At the r2SCAN+U level, orthorhombic Ce3CmV4O16 in #21 shows a M_tot of 10 μB per formula unit and a saturation magnetic polarisation Js of 0.33 T.

According to r2SCAN, tetragonal nickel copper silver nitride Ni2CuAgN in #123 has a wavelength of the dip in R(λ) of 410 nm and a reflectance at the dip minimum of 33 %.

At the r2SCAN level, triclinic BaH2SiP4O14 in #2 shows a C11 of 149 GPa, a C12 of 22.3 GPa, a C13 of 26.6 GPa, a C22 of 170 GPa, a C23 of 43.4 GPa and a C33 of 80.6 GPa.

At the r2SCAN level, monoclinic Ti-Pd-Sn compound TiPd8Sn2 in #12 shows a real part of the dielectric function at 633 nm of -7.4 and an absorptive part ε2 of the complex permittivity for 633 nm light of 33.

At the r2SCAN level, monoclinic silver fluoride Ag5F in #8 shows a reflectance (λ = 450 nm) of 45 %, a reflectance (λ = 550 nm) of 56 %, a reflectance (λ = 633 nm) of 70 % and a reflectance (λ = 650 nm) of 71 %.

According to r2SCAN, tetragonal calcium gold aluminum germanide Ca2Au3AlGe4 in #115 has a ρλ product along the least favorable axis of 54.9 ×10⁻¹⁶ Ω m².

At the r2SCAN+U level, triclinic lutetium magnesium tungsten oxide Lu2MgWO6 in #1 shows an energy separation to the next valence band of the same spin of 0.02 eV.

At the r2SCAN+U level, orthorhombic sodium gallium vanadium fluoride Na2GaVF8 in #65 shows a hull distance of 25 meV per atom and a ρ of 3.50 g/cm^3.

At the r2SCAN+rVV10 level, hexagonal lithium radium arsenide LiRaAs in #194 shows a hull distance of 0.0 meV per atom, an energy of cohesion of 3.20 eV per atom, a ρ of 5.88 g/cm^3 and a formation energy per atom including spin-orbit coupling of -1.083 eV per atom.

At the r2SCAN level, Mg2IrAl3 in P63/mmc shows a density of electronic states at εF of 0.41 per eV per atom.

According to r2SCAN+U, triclinic titanium oxide TiO in #1 has a ⟨V_Bader⟩(Ti) of 10.1 Å^3 and a ⟨V_Bader⟩(O) of 12.0 Å^3.

At the r2SCAN level, hexagonal Y-Mg-Rh-Zn compound Y3Mg3RhZn2 in #189 shows a Vzz(Y) of -3.14 ×10²¹ V/m², a η of the EFG at Y of 0.23, a Vzz(Mg) of 0.70 ×10²¹ V/m², a η of the EFG at Mg of 0.25, a magnitude of the Mg quadrupole coupling constant of 3.35 MHz and a maximum magnesium nuclear quadrupole resonance (NQR) frequency of 0.994 MHz.